Calculated properties

NbMoAlC (P-6m2, hexagonal), neutral native carbon interstitial, 32-atom cell by DFT (PBE) -> electronic DOS in a window of about ±0.4 eV centered on the Fermi energy 0.473 states/eV per atom
1T-TiSe2 (P-3m1), Zr substituting for Ti, 1 in 9 by rev-vdW-DF2 -> electronic DOS in a window of about ±0.4 eV centered on the Fermi energy 0.357 states/eV per atom